Computed values

At the r2SCAN+U level, Li$_{3}$Mn$_{4}$O$_{7}$ (lithium manganese oxide) [R3] shows a ΔE$_{f}$ of -2.11 eV/atom.
According to PBE, NdOBr [P4/nmm] has a volume of 24.6 Å³ per atom.
According to PBEsol against the same mixture, KO$_{3}$ (potassium oxide) [I4/mcm] (compare: mixture) has a PBEsol energy relative to the mixture of competing phases of -7 meV/atom.
According to r2SCAN, Ni3VS4 [C2/m] has a density ρ of 5.09 g/cm³, an E$_{hull}$ (compound itself excluded from the hull) of 45 meV/atom, an E$_{coh}$ of 4.47 eV/atom and a N(E$_{F}$) of 0.26 per eV per atom.
According to r2SCAN, Lu5Mn6C9 [I-43m] has a magnetic moment of 0.00 Bohr magnetons per atom.
At the HSE06 level, BaTiWN$_{4}$ (barium titanium tungsten nitride) [I-4] shows a ΔE$_{f}$ of -0.99 eV/atom.
According to r2SCAN, intermetallic KCdTl [Imma] has a theoretical bandgap energy of 0.00 eV.
According to r2SCAN+U, LiV$_{4}$O$_{8}$ (lithium vanadium oxide) [Pm] has a largest site-resolved magnetic moment of 1.41 μ_B, a spontaneous magnetization of 0.43 T and an energy advantage of parallel spin alignment over the best alternative arrangement of 4 meV per magnetic atom.
According to r2SCANh, CuGaGe$_{2}$N$_{4}$ [I-4] has a volume of 11.0 Å³ per atom.
According to the RPA on formation and cohesion (on PBEsol's orbitals), MgS2 [Pa-3] has an ACFDT-RPA formation energy of -1.17 eV/atom and a cohesive energy in the random-phase approximation of 3.42 eV/atom.
At the r2SCAN level, LaCrN$_{2}$ (lanthanum chromium nitride) [Fdd2] shows a magnetic moment of 0.75 Bohr magnetons per atom.
According to HSE06, LuWN3 [C2/c] has a theoretical smallest direct band-gap energy E$_{g}$,dir of 3.17 eV.
According to r2SCAN+U, CoV$_{2}$O$_{5}$F$_{2}$ [C2/c] has a lower of the donor d fraction at the top of the valence band and the acceptor d fraction at the bottom of the conduction band of 80 %.
At the r2SCAN level, RbLaTiO$_{4}$ (rubidium lanthanum titanium oxide) [P4/nmm] shows a density ρ of 5.38 g/cm³, an E$_{hull}$ (compound itself excluded from the hull) of -8 meV/atom and an E$_{coh}$ of 6.19 eV/atom.
At the r2SCAN linear response level, K$_{2}$CuFeF$_{6}$ (potassium copper iron fluoride) [Fm-3m] (transition: Néel) shows a spin-wave bandwidth (linear response) of 7 meV and a spin-wave speed c from linear-response exchange parameters of 3.2 km/s.
According to r2SCAN+U, Fe2O(AsO4) [C2/c] has a maximum altermagnetic spin splitting of 0.41 eV and a mean altermagnetic band splitting of 0.089 eV.